compound, space group, case, method, bulk modulus [GPa]
Sc2MnCo3, P-3m1, -, PET-OMat-S (machine-learned potential), 121
V7Ir, I4/mmm, -, PET-OMat-S (machine-learned potential), 203
NaBaCdSb, P-43m, -, DFT-PBEsol, 24
Sn2Te2Se, Cmc21, -, SevenNet-l3i5 (machine-learned potential), 30
Mg3BN3, P4/mmm, -, SevenNet-l3i5 (machine-learned potential), 110
CaBePH, P3m1, -, DFT-HSE06, 74
MoReIrGe, F-43m, on the lattice of MoMnIrGe, PET-OMat-S (machine-learned potential), 336
ScCuZnAl, F-43m, -, HSE12, 99
K2Se5, C2/m, -, MACE-MPA-0 (machine-learned potential), 17
CeNF, R-3m, on the lattice of ThNF, DFT-HSE06, 22
Cu4PdSn, C2, -, DFT-HSE06, 125
RhPt5Ag4, P4/mmm, -, MACE-MPA-0 (machine-learned potential), 153
Nb3W4Mo, P4/mmm, -, DFT-PBEsol, 265
TiNbCo2Cu, P42/mnm, -, PET-OMat-S (machine-learned potential), 168
RuCu3Al4, P4/mmm, -, HSE12s, 141
Zn2Hg2SSe2Te, Amm2, -, MACE-MPA-0 (machine-learned potential), 44
La3Ru2Ge3, C2/m, -, DFT-PBEsol, 74
Cs2PdIClBr2, Pm, -, DFT-HSE06, 8
Cd5ZnS4Te2, P3m1, -, DFT-r2SCAN, 53
Hf2Si, P-62m, -, BEEF-vdW, 143
FeNi5Pd, Imm2, -, SevenNet-0 (machine-learned potential), 205
Rh2ZnAuBi8, I4/mmm, -, DFT-PBEsol, 80
La2Pd4GaAl3, P-4m2, -, PET-OMat-S (machine-learned potential), 92
Fe7Pb, I4/mmm, -, DFT-r2SCAN, 138